formula & system & functional & remark & result \\
\hline
polar orthorhombic (space group No. 29) Hf0.5Zr0.5O2 with Ge on 6.25% of cation sites and uncompensated V_O on 3.12% of the O sublattice & stress-free, one quasi-random Hf15Zr15Ge2O62 cell & r2SCAN+rVV10 & not checked against measurements & mean static permittivity (at fixed strain) 25.3; mean optical permittivity 4.96; static permittivity along the long axis a (at fixed strain) 26.1; static permittivity along b (at fixed strain) 23.8; static permittivity along the polar axis c (at fixed strain) 26.1 \\
near-interface Si dangling bond (back bonds: 2 Si, 1 O) in a HfO2/SiO2/Si(001) stack & 0.6 Å into the Si from interface 1, the upper (001) face of Si against SiO2, total charge 0, reaction: Si-Cl + H2O → Si-OH + HCl & RPBE & one path at one site in one model; the bonds that change differ from those named; not checked against measurements & forward barrier 0.54 eV; reverse barrier 3.55 eV; reaction energy (final less initial state) -3.01 eV \\
Al2O3 on SiO2 (both amorphous) & O atom (bonded to 3 Al at 1.78 to 1.94 Å; 3.5 Å from the defect's centre; 3.7 Å into the amorphous Al2O3 from the interface) at an O vacancy (charge 0; 4.4 Å into the amorphous Al2O3 from the interface) in a stack & PBEsol ΔSCF on HSE06 geometries & atoms' shifts narrowly missed their lab check; one small model of the interface; includes a wider rearrangement of the stack; atoms move off their sites & core-level O 1s binding-energy shift (relative to the mean line inside the amorphous Al2O3 without the defect) 0.20 eV; initial-state part of the O 1s shift (relative to the mean line inside the amorphous Al2O3 without the defect) 0.30 eV; final-state (screening) part of the O 1s shift (relative to the mean line inside the amorphous Al2O3 without the defect) -0.10 eV \\
cyclo[CH(Si)CHCHCHCH] adsorbed on Si-terminated HfSi(210) (axes b < c < a) & - & rev-vdW-DF2 & - & net Bader charge on the adsorbate -0.55 e; work function change on adsorption (one adsorbate per 1.07 nm²) -0.38 eV; highest harmonic wavenumber of the adsorbate 3140 cm-1 \\
O-site vacancy in a low-density amorphous InGaZnO4 model (4.75 g/cm³) & 168-atom sample no. 5 & HISS & a learned potential made the glass; not checked against measurements; the highest saddle's energy is only estimated; corrected for the glass's own relaxation & long-range migration barrier from the deepest site (charge +2) 1.63 eV \\
gas-phase reaction CH3N(CH3)CHCHN(CH3)CH3 → 2 CH3N(CH)CH3 & - & a collision-limit estimate on CCSD(T)//PBE0-D3(BJ) with Lindemann falloff & not checked against measurements & log10 of an upper bound on the rate constant in s⁻¹ (300 °C, in 100 Pa of N2) -12.6 \\
c-indium oxide & Fe substituting for In (Fe_In), charge 0, spin 5/2, on the In site with 6 O at a mean 2.19 Å, about C2 symmetry, nucleus: In with 6 O at 2.13 to 2.24 Å, 3.82 Å from the atom with the most spin, mean of 2 alike & HSE & the isotropic part lacks core polarization & isotropic ¹¹⁵In hyperfine coupling a 1.86 MHz; axial ¹¹⁵In hyperfine coupling b (A∥ = a + 2b) 0.66 MHz \\
a-In–Ga–Zn–O with cation ratio In:Ga:Zn = 2:1:1 & In atom (bonded to 5 O and 1 H; to 6 O without the defect; 1.83 Å from the defect) at interstitial H (charge -1; as H on metal; nearest metals Zn at 1.6 Å, In at 1.8 Å, In at 3.2 Å, In at 3.4 Å and Ga at 3.5 Å) & r²SCAN & not checked against measurements; a learned potential made the glass; usually not the lowest form at this charge; includes a lasting rearrangement of the glass; without the cell's charged background, about 0.2 eV higher per unit of positive charge; with the core hole its sign may differ & initial-state In 1s binding-energy shift (relative to its element's mean in the defect-free film) 0.10 eV; initial-state In 1s binding-energy shift (relative to the same atom without the defect) 0.16 eV \\
hydroxylated monoclinic ZrO2(-111) facet bearing 4.5 bridging OH groups per square nanometer & reaction O-H* + SiMe3(NMe2) → O-SiMe3* + HNMe2 (SiMe3(NMe2) = (dimethylamino)trimethylsilane), 1.33 nm² cell, gas at 10 Pa & transition-state theory on HSE06-D3(BJ)//r2SCAN+rVV10 & r2SCAN+rVV10 missed its lab check on sticking probabilities; includes a rearrangement of the surface & log10 of the net rate per site in s⁻¹, ignoring competing reactions (150 °C) 0.0; log10 of the net rate per site in s⁻¹, ignoring competing reactions (250 °C) -0.4; log10 of the net rate per site in s⁻¹, ignoring competing reactions (350 °C) -0.8; log10 of the net rate per site in s⁻¹, ignoring competing reactions (450 °C) -1.1 \\
the reaction HBr* → Br* + H* on Si-terminated C54-TiSi2(111) precovered with 8.8 Br per nm² & 1.36 nm² cell & optB88-vdW//rev-vdW-DF2 & the same calculation in rev-vdW-DF2 missed its lab check on clean surfaces' barriers; the surface itself rearranges; an adsorbed state may be short-lived; the layer has a lower arrangement that the search missed; the layer rearranges into a higher form than its reference, and a lower one may exist; the search may have missed a lower arrangement of the layer; may include a further rebuilding of the surface; the layer is metastable & activation barrier from the adsorbed reactant 0.95 eV \\
amorphous In-Ga-Zn oxide (In:Ga:Zn = 1:3:6) & O atom (bonded to 1 In and 3 Zn at 2.01 to 2.23 Å), defect-free, quenched sample 2 & HSE06 on r2SCAN geometries & such values missed their lab check; a learned potential made the glass & quadrupole coupling C_Q of ¹⁷O -2.70 MHz \\
a-In–Ga–Zn–O with cation ratio In:Ga:Zn = 3:2:1 & In atom (neighbours O at 2.13, 2.16, 2.20, 2.21, 2.23 and 2.36 Å; nearest metal Ga at 3.16 Å; 2.63 Å from the defect) at interstitial H (charge 0; as H on metal; nearest metals Ga at 1.9 Å, In at 2.4 Å, In at 2.5 Å, In at 2.6 Å and Ga at 2.9 Å) & r²SCAN & a learned potential made the glass; this form is never the stable one in HSE06 & net s spin on the atom (in its PAW sphere) -0.002 electrons; net p spin on the atom (in its PAW sphere) -0.003 electrons; net d spin on the atom (in its PAW sphere) -0.001 electrons \\
gaseous Ti(SiBrF2)Br3 & - & ωB97X-D3(BJ) & - & dipole moment 2.39 D \\
zinc-blende boron nitride & F interstitial (F_i) & G0W0 from r2SCAN + r2SCAN relaxation energies & a lower state may be missing; the host's gap may be too narrow; not converged with the cell's size; not checked against measurements & transition level above valence band (+1/0) 3.29 eV; transition level above valence band (0/-1) 3.57 eV \\
intermediate IM2 in the Ge-O bond-breaking reaction of HF2⁻(aq) with the SiGe model cluster GeH2(SiH3)-OH & 3 further explicit waters, etchant at 1 mol/L, associative path; at this point: adduct & B3LYP-D4/C-PCM & - & Ge-O distance (bond to the leaving group) 2.375 Å; Ge-F distance (new bond) 1.890 Å; angle between the new bond and the bond to the leaving group 175 degrees \\
gaseous GeH3Cl & name: chlorogermane & B2GP-PLYP-D3(BJ)//ωB97X-D3(BJ) & not checked against measurements & adiabatic ionization energy 10.98 eV; adiabatic electron affinity 0.08 eV; anion vertical detachment energy 2.10 eV \\